With r²SCAN+rVV10, we obtain for the (110) surface of Pa3Sb4 in I-43d (ending in half a plane of Pa over Sb) a workfunction of 3.60 eV.
Calculations on the (0001) surface of Ti4SiN3 in P63/mmc (ending in Ti over N) with DFT-r2SCAN yield a workfunction of 4.78 eV.
With DFT-r2SCAN, we obtain for the (100) surface of ScPd2In4 in P4/mmm (ending in half a plane of PdIn2 over ScPdIn2) a workfunction of 4.01 eV.
Calculations on the (101) surface of Ca5InAl2 in I4/mcm (ending in half a plane of Ca over In) with DFT-r2SCAN yield a workfunction of 3.15 eV.
Calculations on a (001)-oriented tetragonal Sr2Rh3IrSb4 surface in P-4m2, #115 (terminated by Sr over Rh) with DFT-r2SCAN yield a workfunction of 2.21 eV.
With r²SCAN+rVV10, we obtain for a (001)-oriented monoclinic ordered Zr0.5Ti0.5Te2 surface in P2/m, #10 (terminated by 2 Te over ZrTi) a workfunction of 5.05 eV.
With DFT-r2SCAN, we obtain for a (0001)-oriented hexagonal TiTaGeC surface in P63mc, #186 (terminated by Ti over C) a workfunction of 4.52 eV.
With r²SCAN+rVV10, we obtain for a (20-1)-oriented monoclinic V5Te8 surface in C2/m, #12 (terminated by Te over 2 Te, Te and V) a workfunction of 5.37 eV.
Calculations on a (001)-oriented tetragonal Fe6AlGe surface in P4/mmm, #123 (terminated by FeGe over 2 Fe) with DFT-r2SCAN yield a workfunction of 4.50 eV.
With DFT-r2SCAN, we obtain for a (100)-oriented tetragonal La2CuAl7 surface in P4mm, #99 (terminated by LaCuAl3 over LaAl4) a workfunction of 3.96 eV.
Calculations on a (0001)-oriented rhombohedral ZnB9N surface in R-3m, #166 (terminated by Zn over 3 B) with DFT-r2SCAN yield a workfunction of 4.74 eV.
With DFT-r2SCAN, we obtain for the (001) surface of YGe2 in Cmmm (ending in Y2Ge3 over Y2Ge5) a workfunction of 3.62 eV.
With DFT-r2SCAN, we obtain for a (10-11)-oriented hexagonal WRh3 surface in P63/mmc, #194 (terminated by 2 Rh over WRh) a workfunction of 4.44 eV.
Calculations on a (1-11)-oriented Magnéli phase V9O17 surface (terminated by O (out of VO3) over V (out of V2O), O, half a plane of O, O, VO (out of VO3) and V) with DFT-r2SCAN yield a workfunction of 5.12 eV.
Calculations on a (001)-oriented monoclinic SrRhPdBi2 surface in P21/m, #11 (terminated by half a plane of Sr over Pd) with r²SCAN+rVV10 yield a workfunction of 2.40 eV.
With DFT-r2SCAN, we obtain for a (100)-oriented cubic ScNi2Ga surface in Fm-3m, #225 (terminated by 2 Ni over ScGa) a workfunction of 4.56 eV.